Computed values

| Compound | Symmetry | Method | Result |
|---|---|---|---|
| Cs2TeCl4Br2 | I4/mmm | SCAN | electron effective mass 0.55 m_0 |
| Nb5Te2 | I4/mmm | rev-vdW-DF2 | V/N 20.9 Å³/atom |